Simulation summary

Task: estimate the HSE06 result for a single Mo-for-W substitution in a freestanding 2H-WSe₂ monolayer strained in plane to εxx = εyy = +4%.
Answer: lowest-energy charge state for a mid-gap Fermi level 0.00 e and single stable charge state 0.00 e

Task: estimate the LDA result for a perovskite cell of 8 SrZrO₃ units with 2 of its zirconium atoms replaced by hafnium (single stress-free SQS, space group P21/m, pseudocubic axes a ≤ b ≤ c, single-domain response at 0 K and constant strain) (remark: the same calculation in r2SCAN+rVV10 missed its lab check).
Answer: smallest principal component of the static permittivity tensor 29.4, second-largest principal static dielectric constant 31.8 and highest principal value of the static permittivity tensor 33.3

Task: estimate the PBEsol result for the band of the O-H stretch of weakly hydrogen-bonded OH bonded to Si (the higher in wavenumber of 2 such; one mode per cell) at the reacting site before the step Hf-O-H* + AlMe3 → Hf-O-AlMe2* + CH4 (earlier: HfCl4 binds at O-H and loses Cl as HCl, then H2O replaces the grafted group's Cl with OH, releasing HCl (three times)) on (101) surface of α-cristobalite SiO₂ with 4.9 Q³ silanols/nm² (in-plane cell area of 1.6 nm²).
Answer: d_avg of the bonds involved in the stretching mode 0.978 angstrom

Q: What does r2SCAN give for N on O's site next to Y on Zr's site in monoclinic ZrO2 in P21/c (charge +3, at a 3-fold site of O, C1 symmetry, local vibrational mode: the 2nd highest of 2, an asymmetric O-N-O stretch) (remark: its lab check passed, but had no case like this)?
A: The harmonic ¹⁴N → ¹⁵N isotope shift for the defect N atom is -18.7 cm^-1.